r²SCAN+D3(BJ) predicts that Cs2AsBr5 (I4mm, No. 107) has a ⟨ε∞⟩ of 3.295, a polarization-averaged long-wavelength refractive index of 1.815 and an optical birefringence (extraordinary minus ordinary) of -0.177. DFT (PBEsol) gives KHI2 (I4/mcm, No. 140) a ⟨ε∞⟩ of 3.662, a polarization-averaged long-wavelength refractive index of 1.914 and an optical birefringence (extraordinary minus ordinary) of -0.307. DFT (LDA) predicts that Sr2SiGeO6 (Fm-3m, No. 225) (remark: doubtful) has a ⟨ε∞⟩ of 4.284 and a polarization-averaged long-wavelength refractive index of 2.070. DFT (r2SCAN) predicts that La2HfZrN2O4 (C2) has a ⟨ε∞⟩ of 5.907 and a polarization-averaged long-wavelength refractive index of 2.430.